When the reaction SiH(NMe2)3 → Si(NMe2)3* + H* (SiH(NMe2)3 = tris(dimethylamino)silane) at a full inhibitor layer of (dimethylamino)trimethylsilane (bound by SiMe3(NMe2) → SiC5H14N* + ½ H2; 1.9 per nm²), less one molecule per cell, on clean Ru(0001) (10 Pa gas pressure, 1.57 nm² cell) is calculated with transition-state theory on optB88-vdW//r2SCAN+rVV10 (remark: not checked against measurements; assumes that the H is carried off; with estimated vibrations), the log10 of the net rate per site in s⁻¹ at 150 °C, for this reaction in the absence of competing ones is 4.3, the log10 of the net rate per site in s⁻¹ at 250 °C, for this reaction in the absence of competing ones is 4.3 and the log10 of the net rate per site in s⁻¹ at 350 °C, for this reaction in the absence of competing ones is 4.2. When SiC (polytype 3C, space group F-43m, dopant Bi, Si-site dopant occupancy 6.25%, concentration 3.0×10²¹ cm⁻³) (periodic doping, neutral charge state, lattice vectors held at pristine r2SCAN values, -43m symmetry at the dopant) is calculated with r²SCAN (remark: not checked against measurements), the ⟨dNN⟩ around Bi is 2.137 Å, the off-centre displacement of bismuth is 0.00 Å and the average bond length of the replaced host atom before doping is 1.887 Å. We ran r2SCAN+rVV10 on individual Li atom on a free-standing 1H-MoS2 membrane with a single-atom Mo vacancy (where the atom settles on the sheet) and found that its Bader charge on the Li atom is 0.89 e, its μ_Li (Hirshfeld) is 0.00 Bohr magnetons, its spin moment of the whole cell (N↑ − N↓) is 1 Bohr magnetons and its nearest-neighbor Li–S distance is 2.27 Å. When the aqueous cleavage of the Si-N bond of Si(NH2)3-NHCH3 (a cluster model of SiCN) by F⁻ (3 further explicit waters, etchant at 1 mol/L, associative path) is calculated with ωB97M-V/SMD//B3LYP-D4 (remark: this method missed its lab check), the electronic energy of the post-reaction complex with respect to the separated reactants is -76.0 kJ/mol. We ran harmonic transition-state theory on optB88-vdW//rev-vdW-DF2 on *BNB → *BN + *B over Mo(321) (remark: the same calculation in rev-vdW-DF2 missed its lab check on barriers; a lower path, on which other bonds change too, may exist) and found that its log₁₀ of the forward rate constant kf (s⁻¹) at 200 °C is 7.9, its log₁₀ of the forward rate constant kf (s⁻¹) at 300 °C is 8.8, its log₁₀ of the forward rate constant kf (s⁻¹) at 400 °C is 9.5 and its log10(k_rev/s⁻¹) at 300 °C, per site at unit coverages is 3.1. When loss of neutral NH2 from GeH(NH2)2⁻ to form GeH(NH2)⁻ in the gas phase is calculated with ωB97M-V//ωB97X-D3(BJ) (remark: not checked against measurements), the dissociation energy at 0 K is 3.13 eV. We ran r2SCAN+rVV10 on a free-standing (001) film of 6 cation layers cut from tetragonal (P42/nmc) ZrO2 (indexed on a 3.6 × 3.6 × 5.2 Å cell, with 1 HCl taken up on each face per 26 Å² cell) (remark: not checked against measurements; the film left that phase as it relaxed, and what it became depends on the search; sensitive to the arrangement of H; the k-mesh can miss a band edge) and found that its two-surface average ionization energy (IE) is 7.92 eV, its electron affinity averaged over both surfaces is 4.11 eV and its calculated band gap (counting any surface states) is 3.8 eV. We ran rev-vdW-DF2//r2SCAN+rVV10 on the reaction MoO2Cl2 → MoO2Cl* + Cl* at a full inhibitor layer of acetylacetone (enol) (bound by Hacac → C5H7O2* + ½ H2; 2.7 per nm²) on clean Cu(111) (simulation cell cross-section 1.48 nm²) (remark: not checked against measurements; from a constrained structure, not a true saddle; the inhibitors move aside, over an unknown barrier; the top may be a constrained point on the way into the layer) and found that its TS energy relative to separated reactants is -0.44 eV and its transition-state energy difference between the inhibited and uninhibited surfaces (inhibited − uninhibited, each at its best site) is 0.31 eV. When As at the B position in zinc-blende BP in F-43m, #216 (q = +1, 1 unpaired spin, defect density 1e20 cm⁻³, without phonon-carrier scattering) is calculated with HSE06 (partly with r2SCAN force constants) + T-matrix and Boltzmann transport (remark: the same calculation in r2SCAN missed its lab check on dopants that give free carriers; leaves out scattering by the defect's spin or reorientation; from a small supercell, whose images affect the defect strongly), the relative lowering of the 300 K lattice thermal conductivity is 70 % and the thermal resistivity increment ΔW (300 K) is 4.4 m K/kW. We ran B3LYP-D4/C-PCM with 12 explicit outer waters on [Mg(C6H4O2)(H2O)4] in aqueous solution (octahedral, singlet, ligand bound by 2 phenolic O; ligand, in any protonation state: catecholate) and found that its mean bond length from Mg to the ligand's phenolic O is 2.054 Å, its ⟨r(Mg–OH2)⟩ is 2.128 Å, its number of H-bonds donated by the solute to the outer waters is 7 and its number of HOH···solute hydrogen bonds from the outer waters is 6. We ran r2SCAN+rVV10 on trimethylsiloxy-functionalized α-cristobalite SiO2(101) (2.4 OSiMe3 and 2.4 OH per nm²) with adsorbed SiHCl3 (molecular adsorbate, areal density 0.61 nm⁻²) (remark: one of several forms of this termination) and found that its deformation energy of the substrate is 0.02 eV, its deformation energy of the adsorbate is 0.00 eV, its interaction energy between the deformed adsorbate and the deformed surface is -0.40 eV, its non-local van der Waals contribution to the adsorption energy is -0.31 eV, its zero-point energy change upon adsorption (ΔZPE) is 0.01 eV and its maximum adsorbate vibrational wavenumber (harmonic approximation) is 2317 cm^-1. When C interstitial at the coincidence-site-lattice interface between RhAl(110) and O-terminated α-SiO2(0001) (quartz) (most stable interstitial site, solute density one per 1.25 nm², cells matched 10:6 at the surfaces, in-plane twist 0°, SiO2 strains 0.9% and -1.1%) is calculated with r²SCAN (remark: not checked against measurements; an idealized interface, with no sites tried inside the SiO2; the partner has distorted), the segregation energy, E_seg, with the solute at an interstitial site in bulk RhAl as reference (negative for attraction) is -4.10 eV. We ran HSE on Hf on In's site next to a vacancy of In in InGaZnO4 in P2/m (Ga and Zn ordered in rows, charge -1, spin 1/2, on the In site with 6 O at a mean 2.19 Å and the In site with 6 O at a mean 2.19 Å, about C1 symmetry, nucleus: O with 1 Zn at 2.02 Å and 2 In at 2.23 Å, with the most spin) and found that its p-orbital spin population in the atom's PAW sphere is 0.724 electrons. We ran GGA-PBEsol on polar orthorhombic (Pca21) HfO2 with Y on 6.25% of the cation sites and Ta on 6.25% of the cation sites (stress-free, one quasi-random Hf28Y2Ta2O64 cell, uniform polarization reversal with oxygen crossing the cation planes, through Pbcm) (remark: not checked against measurements) and found that its switching barrier Eb is 162.2 meV per formula unit, its E_reversed − E_initial (dopants fixed in place) is 0.2 meV per formula unit and its spontaneous polarization Ps (half the switched charge along c) is 67.8 μC/cm2. We ran B3LYP-D4/C-PCM on the third transition state in the aqueous cleavage of the Al-O bond of Al(OH)2(H2O)-OSi(OH)3 (a cluster model of a silicate of Al) by acetic acid (3 further explicit waters, etchant at 1 mol/L, a path on which the metal first binds the new group; at this point: Al-O breaks) and found that its length of the Al–O bond to the leaving group is 2.935 Å and its imag. freq. (abs. value) is 62 cm^-1. When an isolated Br⁰–In⁰ atom pair (lowest electronic state identified) is calculated with scalar-relativistic r2SCAN, the HOMO energy at 2.2 Å is -5.91 eV. When CH2C(O)CHCO adsorbed on Co(0001) is calculated with rev-vdW-DF2 (remark: this method missed its lab check), the E_form (ref. CH4(g), H2O(g), H2(g)) is 4.66 eV. We ran transition-state theory on r2SCAN+rVV10 (no better than guessing on published processes) on the initial uptake of (ethylcyclopentadienyl)(pyrrolyl)ruthenium with no inhibitor on bare Ru(0001) versus hydroxylated monoclinic ZrO2(-111), with 4.5 bridging OH per nm² (precursor at 10 Pa) (remark: this method missed its lab check on sticking probabilities; first steps on ideal surfaces, not a film's selectivity; this approach missed its lab check on selectivity; uptake on Ru(0001) may be too high; uptake on ZrO2 is rough) and found that its log10(R_Ru(0001)/R_ZrO2) for uptake at 350 °C is 4.1. We ran PBEsol on r2SCAN+rVV10 geometries on perovskite-phase SrTiO3 with 1 nitrogen and 1 fluorine co-substituted for oxygen in every 8 formula units (zero-stress geometry in P1, lowest-energy atomic arrangement found, axes chosen so that apc ≤ bpc ≤ cpc) (remark: not checked against measurements; its symmetry isn't settled) and found that its average Born effective charge of F along the a axis is -1.37 e, its average Born dynamical charge of F along b is -1.38 e and its site-averaged BEC of F along c is -2.78 e. We ran DD-PBE0 on HSE06 geometries on La on Hf's site in monoclinic HfO2 in P21/c (charge +2, spin 3/2, about C1 symmetry, nucleus: O with 1 O at 2.09 Å and 4 Hf at 2.20 to 2.45 Å, 7.0 Å from the atom with the most spin) (remark: a lower, rearranged state exists) and found that its ¹⁷O A_iso is -23.9 MHz, its ¹⁷O anisotropic HFCC A_aniso (A∥ = A_iso + 2A_aniso) is -24.4 MHz, its nuclear quadrupole coupling constant of ¹⁷O is -7.18 MHz and its N↑ − N↓ in the atom's Voronoi cell is 0.451 electrons. We ran HSE on interstitial Zn in wurtzite InN in P63mc and found that its nearest-neighbor Zn-N distance (charge state +2) is 2.03 Å. We ran PBE0-D3(BJ) on gaseous ZrMe(OMe)3 and found that its Zr-C bond length (central atom to ligand) is 2.242 Å, its Zr-O bond length (central atom to ligand) is 1.920 Å, its intrinsic atomic orbital charge on the central Zr is 1.56 e and its net Bader charge on the Zr center is 2.53 e. We ran scalar-relativistic PBE0 on an isolated Fe⁰–Br⁰ atom pair (lowest electronic state found, relative to the separated-atom limit) (remark: not checked against measurements) and found that its potential energy of interaction with the atoms 0.25 Å apart is 9424.9 eV, its potential energy of interaction with the atoms 0.3 Å apart is 6196.0 eV, its potential energy of interaction with the atoms 0.35 Å apart is 4185.1 eV, its potential energy of interaction with the atoms 0.4 Å apart is 2842.0 eV, its potential energy of interaction with the atoms 0.45 Å apart is 2001.5 eV and its potential energy of interaction with the atoms 0.5 Å apart is 1459.4 eV. We ran r2SCAN + Boltzmann transport with a constant mean free path on SrAg2 in Imma, #74 (r²SCAN geometry, a < b < c setting) (remark: not checked against measurements) and found that its transverse orbital magnetoresistance ratio averaged over three axes for field times mean free path of 100 T nm is 2.2 %, its transverse orbital magnetoresistance ratio averaged over three axes for field times mean free path of 1000 T nm is 51 %, its longitudinal orbital magnetoresistance Δρ/ρ at Bℓ = 100 T nm, averaged over three axes is 1.2 % and its longitudinal orbital magnetoresistance Δρ/ρ at Bℓ = 1000 T nm, averaged over three axes is 18 %. We ran transition-state theory on HSE06-D3(BJ)//r2SCAN+rVV10 on MoCl5 adsorbed on a full inhibitor layer of butanethiol (bound by BuSH + OH* → C4H9S* + H2O; 5.6 per nm²) on Cu2O(100) with 5.6 bridging OH per nm² (a model of copper's native oxide) (1.43 nm² cell, gas at 10 Pa) (remark: not checked against measurements; its electronic state is in doubt; the adsorbed precursor is ionized, so this holds only at about one per cell; with estimated vibrations) and found that its log10 of the fractional coverage of physisorbed or chemisorbed intact molecules in equilibrium with the gas at 400 °C, not counting reactions is -8.4. When CH3C(O)O(ads) on Ir(211) is calculated with rev-vdW-DF2 (remark: this method missed its lab check), the E_form (ref. CH4(g), H2O(g), H2(g)) is 0.71 eV. We ran ωB97M-V/SMD//B3LYP-D4 on the first transition state in the aqueous cleavage of the Si-N bond of Si(NH2)2F-NHSiH3 (a cluster model of silicon nitride) by water (6 further explicit waters, in pure water, associative path; at this point: Si-O forms) and found that its WBI(Si–N_leaving) is 0.77, its IAO charge on the central Si atom is 1.84 e, its IAO charge on the leaving N is -1.20 e and its forming-bond Si–O Wiberg index is 0.13. We ran PBE0-D3(BJ)//ωB97X-D3(BJ) on gaseous SiMe(NH2) (name: amido(methyl)silicon) (remark: not checked against measurements) and found that its vertical ionisation energy (VIE) is 8.20 eV and its adiabatic IE is 7.75 eV. When the Cu(111)/wz-Al0.86Sc0.14N(0001)/Cu(111) heterostructure under short-circuit conditions (8 cation planes thick, ordered alloy with zigzag chains of the rarer cation, fcc Cu strained to fit the film, abrupt single-domain model, at the interface that the polarization points away from) is calculated with r2SCAN+rVV10 (remark: not checked against measurements), the surface density of contacts between the film's N and the electrode's Cu is 16.4 per nm², the shortest contact distance between film N and electrode Cu atoms is 2.05 Å, the interatomic distance averaged over N(film)···Cu(electrode) contacts is 2.18 Å, the surface density of contacts between the film's Al and the electrode's Cu is 23.0 per nm², the shortest contact distance between film Al and electrode Cu atoms is 2.68 Å and the interatomic distance averaged over Al(film)···Cu(electrode) contacts is 2.85 Å. When an O atom (neighbours Ga at 1.85 Å (which has 4 O), Zn at 1.96 Å (4 O), In at 2.07 Å (4 O); 3.66 Å from the defect) at an O vacancy holding one H (charge 0; as H on metal; the missing O was bonded to 3 In; nearest metals In at 2.0 Å, In at 2.3 Å, In at 2.5 Å, In at 3.0 Å and In at 3.5 Å) in amorphous indium gallium zinc oxide with an atomic ratio of In:Ga:Zn = 3:2:1 is calculated with LAK on r2SCAN geometries (remark: a learned potential made the glass; it may ionize in a larger cell; this form is never the stable one in HSE06), the s contribution to the local spin moment in the PAW sphere is 0.008 electrons and the p-orbital spin population in the atom's PAW sphere is 0.067 electrons. When the reaction HfCp2Me2 → Hf(C5H5)2Me* + Me* (opening one of the surface's Si-Si bonds; HfCp2Me2 = bis(cyclopentadienyl)dimethylhafnium) on dimerized Si(100)-(2×1) surface saturated with one H atom per dimer atom (10 Pa gas pressure, 1.18 nm² cell) is calculated with transition-state theory on ωB97M-V//r2SCAN+rVV10 (remark: r2SCAN+rVV10 missed its lab check on sticking probabilities; a lower path may exist; with estimated vibrations), the log10[k(250 °C)/s⁻¹] for the adsorbed precursor state reacting is -10.4. We ran r2SCAN+rVV10//rev-vdW-DF2 on SiH2N(CH3)2 adsorbed on Si-terminated PtSi(011) (axes b < a < c) (remark: the same calculation in rev-vdW-DF2 missed its lab check) and found that its formation energy w.r.t. CH4(g) + NH3(g) + SiH4(g) + H2(g) is -0.20 eV.